First-principles data

- C15 Laves phase Rh2Ba, (111) slab: DFT-PBE γ_surf 0.73 J m⁻²
- LiMgF3 (R3c): DFT-r2SCAN density 2.97 g/cm³, energy above the lowest-energy combination of other phases 13 meV atom⁻¹, E_coh 4.74 eV per atom
- Ca2Sr4Se3Cl6 (C2/m): r²SCAN+rVV10 theoretical band gap 3.41 eV
- Al8CuTi3 (P4/mmm): DFT-r2SCAN V/N 15.1 Å3/atom